First-principles data

Crystal; Space group; System; experimental value; Method; Remark; Result
the aqueous cleavage of the Ge-Si bond of GeH(GeH3)(SiH3)-SiH3 (a cluster model of SiGe) by OH⁻; -; 3 further explicit waters, etchant at 1 mol/L, direct path with no adduct; -; PBE0-D3(BJ)/SMD//B3LYP-D4; "this method missed its lab check; no saddle was found, so a constrained structure stands in for it"; ΔG_TS1 vs. isolated reactants (Ge-O forms, Ge-Si breaks, H transfer, 25 °C) 132.1 kJ mol⁻¹
non-crystalline In–Ga–Zn oxide with [In]:[Ga]:[Zn] = 2:1:1; -; "O atom (bonded to 2 In and 2 Zn; 2.86 Å from the defect) at an O vacancy holding two H (charge +2; as one H on metal and a hydroxyl; the missing O was bonded to 1 In, 1 Ga and 2 Zn; nearest metals In at 1.8 Å, Zn at 2.0 Å, Zn at 2.2 Å, Ga at 2.4 Å and Zn at 3.6 Å)"; -; LAK on r²SCAN geometries; "such values missed their lab check; a learned potential made the glass"; ¹⁷O quadrupole coupling constant (C_Q) 2.45 MHz
Cu2O; Pn-3m; Gd on Cu's site; -; HSE; a further charge may be stable; "most positive thermodynamically stable charge state 2 e; minimum stable charge q_min 0.00 e"
gaseous WHCl; -; name: chlorohydridotungsten; -; ωB97X-D3(BJ); -; "internuclear separation R(W–H) 1.723 Å; internuclear separation R(W–Cl) 2.266 Å; angle subtended at W by Cl and H 121 degrees"
nickel; No. 225; interstitial oxygen atom (O_i), FM, p_H2O = p_H2 = 1 bar, compound phases excluded; -; r²SCAN on rescaled RPBE geometries; "the same calculation in RPBE missed its lab check on heats of solution; this functional tends to overestimate metals' moments"; "log₁₀ c_eq (dissolved O atoms per host atom, T = 100 °C) -41.9; log₁₀ c_eq (dissolved O atoms per host atom, T = 400 °C) -24.1; log₁₀ c_eq (dissolved O atoms per host atom, T = 800 °C) -15.7"
Ce-alloyed anatase TiO2 with 1 Ce on the Ti sublattice per 16 formula units; -; stress-free, space group C2, the ideal anatase cell's axes a ≤ b, single domain at 0 K and fixed strain; -; GGA-PBEsol; "the same calculation in r2SCAN+rVV10 missed its lab check; the cell is polar, so this may be a frozen ferroelectric's response"; "avg. static dielectric constant κ 64.0; total (electronic + ionic) dielectric constant along a 78.8; static ε_r along b 78.8; c-axis static dielectric constant 34.4"
hydroxylated rutile SnO2(110), with 4.7 terminal OH and 4.7 bridging OH per nm²; -; band of the O-H stretch of weakly hydrogen-bonded OH bonded to Sn (6 modes per cell), A_cell = 1.3 nm²; -; GGA-PBEsol; -; ⟨d⟩ of the stretching bonds 0.981 Å
(101) surface of α-cristobalite SiO2 with a single-silanol density of 4.9 nm⁻²; -; "C atom (in C4H12N, which has no bond to the surface; bonded to 3 H and C; one of 2 alike) of reacted HNEt2 (turned into C4H12N (with H from the slab, with no bond to the surface)), coverage 0.61 × 10¹⁴ cm⁻²"; -; HSE06 ΔSCF on r²SCAN+rVV10 geometries; "its lab check passed, but had no case like this; other products may be lower"; C 1s BE (vs. E_vac of the adsorbate-free surface, one-point calibration to experiment) 290.94 eV
gaseous CdI⁺; -; singlet, cation of: cadmium monoiodide; -; ωB97X-D3(BJ); -; internuclear separation R(Cd–I) 2.527 Å
a-In-Ga-Zn-O (In:Ga:Zn = 1:4:1) containing an Cl_i defect; -; Fermi level at the conduction band edge, relative to ½Cl2; -; HSE; "a learned potential made the glass; not checked against measurements"; root-mean-square deviation of the formation energy from its site average, charge -1 0.45 eV
amorphous SiBCN with 8% H (modelled as Si28B24N54C8H10); -; reaction Si-N + H2O → Si-OH + H-N of one molecule with one Si-N bond, at one 1.84 Å bond picked for a low transition state, with the attacked Si bonded to 4 N, and the leaving N to 3 Si at angles of 108° and 129° to the bond, before the molecule comes; -; r²SCAN+rVV10; the glass is a bond-switching model; "net Bader charge of the silicon atom under attack 3.05 e; net atomic charge of the leaving N from Bader analysis -2.28 e"
gaseous WF5(NEt2); -; name: (diethylamido)pentafluorotungsten; -; ωB97M-V without VV10//ωB97X-D3(BJ); not checked against measurements; mean static electronic polarizability volume α′ 16.0 Å3
Ir(111) surface with a 1/4 ML (2×2) oxygen overlayer in fcc hollow sites; -; "surface O atom (bonded to Ir, and to W of the adsorbate; 0.8 Å above the adsorbate-free surface's top heavy atom) beside intact adsorbed WCl5, coverage 0.98 × 10¹⁴ cm⁻²"; -; r²SCAN on r²SCAN+rVV10 geometries; a bond of the surface opens; "Bader effective charge of oxygen in the ground state -0.89 e; Bader charge of O with the core hole (hole charge included) -0.64 e"
SH neutral loss (Bi(SH)2⁻ → Bi(SH)⁻, gas phase); -; -; -; ωB97M-V//ωB97X-D3(BJ); not checked against measurements; dissociation energy at 0 K 2.54 eV
Ta(HN(CH3)2)(N(CH3)2)(NH) adsorbed on N-terminated ε-TaN(10-11); -; -; -; optB88-vdW//rev-vdW-DF2; the same calculation in rev-vdW-DF2 missed its lab check; E_f (vs. Ta(s), CH4(g), NH3(g), H2(g)) -0.78 eV
single Zn atom on S-deficient freestanding monolayer 1H-MoS2, two neighbouring S atoms removed from the top surface; -; adsorbed from above; -; r²SCAN+rVV10; -; "Bader charge on the Zn atom 0.33 e; μ_Zn (Hirshfeld) 0.17 μ_B; total magnetic moment 2 μ_B; shortest Zn-Mo distance 2.60 Å"
the gas-phase reaction Ru(CO)4(OH2) → Ru(CO)3(OH2) + CO; -; -; -; ωB97M(2)//PBE0-D3(BJ); this method missed its lab check; bond strength as the dissociation enthalpy at T = 298 K 103.4 kJ mol⁻¹
monoclinic zirconia; No. 14; substitutional fluorine impurity at the oxygen site adjacent to an interstitial hydrogen atom (F_O–H_i), q = 0, 3-coordinate O site, point group C1; -; r²SCAN; -; "H–Zr separation averaged over 2 neighbours of the defect's hydrogen atom (72-site supercell, single-k-point sampling) 2.048 Å; length of the F–H bond at the defect center in a supercell of 72 lattice sites with single-k-point sampling 2.158 Å; total spin magnetic moment 0 μ_B"
a-In-Zn-O (cation ratio In:Zn = 1:1); -; "O atom (neighbours Zn at 1.96 Å (which has 4 O), In at 2.04 Å (5 O), In at 2.14 Å (5 O); 3.66 Å from the defect) at an O vacancy holding two H (charge +1; as two H on metals; the missing O was bonded to 2 In and 1 Zn; nearest metals Zn at 1.8 Å, In at 2.1 Å, In at 2.2 Å, In at 3.2 Å and In at 3.4 Å)"; -; LAK on r²SCAN geometries; "a learned potential made the glass; the structure isn't a minimum in HSE06; this form is never the stable one in HSE06"; "isotropic ¹⁷O hyperfine constant a_iso -12.8 MHz; smallest-magnitude principal value of the ¹⁷O hyperfine tensor -2.1 MHz; principal value of A(¹⁷O) with the second-largest magnitude -2.3 MHz; ¹⁷O hyperfine principal value (largest in magnitude) -33.9 MHz"
B-Nb2O5; C2/c; interstitial C; -; DD-RSH-CAM; "a lower state may be missing; this method missed its lab check on levels"; emission linewidth at 300 K for hole capture by the +3 charge state 0.79 eV
C11b tungsten disilicide; -; -; formation enthalpy = -91.8 kJ/mol, or -0.317 eV/atom; optB88-vdW//rev-vdW-DF2 in VASP; -; ΔE_f -0.18 eV atom⁻¹
surface reaction SiCl3OC(CH3)(CHC(CH3)(O))(ads) → SiCl2OC(CH3)(CHC(CH3)(O))(ads) + Cl(ads) on MnP-type RhSi(011) with Si termination (lattice parameters b < a < c); -; -; -; harmonic transition-state theory on RPBE//rev-vdW-DF2; a lower, chelated state may have been missed; "decadic logarithm of the forward rate coefficient in s⁻¹ at 200 °C 1.5; decadic logarithm of the forward rate coefficient in s⁻¹ at 300 °C 3.4; decadic logarithm of the forward rate coefficient in s⁻¹ at 400 °C 4.7"
Er-doped polar orthorhombic ZrO2 (Pca2₁) with Er on 6.25% of cation sites and charge-compensating vacancies on 1.56% of O sites; -; (111) film, in-plane biaxial strain +2%, a single quasi-random Zr30Er2O63 configuration; -; r²SCAN; not checked against measurements; "a 5.335 Å; unit-cell dimension along the b axis 5.129 Å; lattice parameter c 5.155 Å"
α-gallium oxide; -; substitutional iron impurity at the gallium site (Fe_Ga), neutral charge state, spin moment 5 μ_B, defect density 1×10²⁰ cm⁻³, orientationally averaged; -; PBEsol (partly with r²SCAN force constants) + T-matrix and Boltzmann transport; "the same calculation in r2SCAN missed its lab check; leaves out scattering by the defect's spin or reorientation"; "phonon thermal conductivity at 300 K with mean free paths limited to 20 nm by boundary scattering 5.72 W/(m·K); phonon thermal conductivity at 300 K with mean free paths limited to 100 nm by boundary scattering 8.81 W/(m·K); phonon thermal conductivity at 300 K with mean free paths limited to 1000 nm by boundary scattering 12.9 W/(m·K)"